First-principles data

ωB97M-V/SMD//B3LYP-D4 predicts that the reaction intermediate for cleavage of the In–N bond in In(NH2)2(NH3)-NHIn(NH2)2(NH3) (InN cluster model) by HCl in aqueous solution (3 further explicit waters, etchant at 1 mol/L, its parts already together, a path on which the metal first binds the new group; at this point: with the bond whole and a new group other than water on the metal) has an In(central)–N(leaving) Wiberg index of 0.42, an IAO charge on the central In atom of 1.38 e and an IAO charge on the leaving N of -1.01 e.

ωB97M-V/SMD//B3LYP-D4 gives the intermediate in the aqueous cleavage of the In-N bond of InCl2(H2O)-NHIn(OH)2(H2O) (a cluster model of InN) by HF (3 further explicit waters, etchant at 1 mol/L, a path on which the metal first binds the new group; at this point: with the bond whole and a new group other than water on the metal) an In(central)–N(leaving) Wiberg index of 0.41, an IAO charge on the central In atom of 1.32 e, an IAO charge on the leaving N of -1.00 e and a Wiberg index of the In–F bond just formed of 0.34.